Calculated properties

Task: estimate the DFT (PBE) result for L12 Co3Nb.
Answer: average volume per atom 12.0 Å^3/atom

Task: estimate the DFT (PBEsol) result for Sr2HfO4 (space group I4/mmm) (at 6 GPa).
Answer: average volume per atom 14.4 Å^3/atom

Task: estimate the DFT (PBEsol) result for NbP2Ta (space group Pc, no. 7) (ordered Pc structure with 38% unlike-atom pairs).
Answer: average volume per atom 15.5 Å^3/atom

Task: estimate the PET-MAD-S 1.6 (machine-learned potential) result for GeO8SnTi2 (space group Cmm2, no. 35).
Answer: average volume per atom 10.6 Å^3/atom